At the DFT-HSE06 level, B on Sb's site in BiSbTe3 (space group P2/m) (an ordered alloy) shows a distance between B and its nearest neighbor Te in the 0 charge state of 2.17 Å and a B dopant offset from the lattice site at q = 0 of 1.28 Å.